tetragonal Sc₃RuPd₂ (space group No. 123) was studied in r²SCAN, where its formation energy from the elements equals -0.88 eV atom⁻¹.
monoclinic HfSnSSe₃ (space group No. 6) was studied in r2SCAN+D3(BJ), where its formation energy from the elements equals -1.01 eV atom⁻¹.
Within PET-OMat-S (machine-learned potential), hexagonal BaPd₂Ga (space group No. 194) is found to have a formation energy from the elements of -0.68 eV atom⁻¹.
tetragonal CaPd₂Au₄ (space group No. 139) was studied in r²SCAN, where its formation energy from the elements equals -0.46 eV atom⁻¹.
Within PET-OMAD-S (machine-learned potential), Ta5MoN6 (space group P-6) is found to have a formation energy from the elements of -1.17 eV atom⁻¹.
cubic MgPtPdAl (space group No. 216) was studied in HSE (remark: doubtful: it includes the strain energy of another functional's geometry), where its formation energy from the elements equals -1.04 eV atom⁻¹.
Within GGA-PBEsol, rhombohedral Na₂LiRh₃S₆ (space group No. 148) is found to have a formation energy from the elements of -0.84 eV atom⁻¹.
Within r²SCAN, Mn4Co8Zn3In (space group Pm-3m) (remark: doubtful) is found to have a formation energy from the elements of 0.01 eV atom⁻¹.
monoclinic Sc₈FeCu₂ (space group No. 12) was studied in r²SCAN, where its formation energy from the elements equals -0.13 eV atom⁻¹.
monoclinic ZnSnSiO₅ (space group No. 15) was studied in r²SCAN, where its formation energy from the elements equals -2.24 eV atom⁻¹.
Within GGA-PBEsol, monoclinic BaCaFeN₂ (space group No. 12) (remark: not the ground state) is found to have a formation energy from the elements of -0.69 eV atom⁻¹.
Cs2AuCuSe2 (space group C2/m) was studied in SG4 (remark: doubtful: it includes the strain energy of another functional's geometry), where its formation energy from the elements equals -0.67 eV atom⁻¹.
monoclinic Y₂TiMnGa₂B (space group No. 8) was studied in GGA-PBEsol, where its formation energy from the elements equals -0.38 eV atom⁻¹.
Within r2SCAN+D3(BJ), cubic TiVRuSn (space group No. 216) is found to have a formation energy from the elements of -0.52 eV atom⁻¹.
An ultrathin sheet of rhombohedral Ta₂WMoO₁₁ (space group No. 160) (1 layer) was studied in r2SCAN+rVV10, where its formation energy from the elements equals -2.54 eV atom⁻¹.
Within GAM, Ti2Ta3NbMn6 (space group I4mm) (remark: doubtful: it includes the strain energy of another functional's geometry) is found to have a formation energy from the elements of 0.03 eV atom⁻¹.
NaFeH3 (space group P63/mmc) was studied in r²SCAN (remark: doubtful: it includes the strain energy of another functional's geometry), where its formation energy from the elements equals -0.07 eV atom⁻¹.
Within PET-OMat-S (machine-learned potential), Fe6Co2PtNi (space group P4mm) is found to have a formation energy from the elements of -0.05 eV atom⁻¹.
tetragonal Nb₂PdSi₂ (space group No. 127) was studied in GGA-PBEsol, where its formation energy from the elements equals -0.68 eV atom⁻¹.
Within GGA-PBEsol, tetragonal Ba₃SrAu₈Al₄Sn₄ (space group No. 107) is found to have a formation energy from the elements of -0.64 eV atom⁻¹.
rhombohedral PtNiF₂ (space group No. 166) was studied in GGA-PBEsol, where its formation energy from the elements equals -0.73 eV atom⁻¹.
Within optB88-vdW, hexagonal RbK₅AsBi (space group No. 187) (remark: doubtful: it includes the strain energy of another functional's geometry) is found to have a formation energy from the elements of -0.41 eV atom⁻¹.
Within WC, tetragonal Ba₂SrCaTi₄O₁₂ (space group No. 107) (remark: doubtful: it includes the strain energy of another functional's geometry) is found to have a formation energy from the elements of -3.19 eV atom⁻¹.
Within TM, HfTiRh6In4 (space group Amm2) (remark: doubtful: it includes the strain energy of another functional's geometry) is found to have a formation energy from the elements of -0.68 eV atom⁻¹.